Crystal & System & Theory & Remark & Most stable defect charge state with the Fermi energy at the amorphous HfO$_2$ valence-band edge [e] & Charge state of lowest formation energy at the conduction band minimum of amorphous HfO$_2$ [e] \\
\hline
V_O + Cl near the interface of a-HfO$_2$ on a-SiO$_2$ & at a depth of 2.7 Å in amorphous HfO$_2$ from interface 1 & DFT (r2SCAN) & one site in one model; shallow levels aren't counted & 3 & -3 \\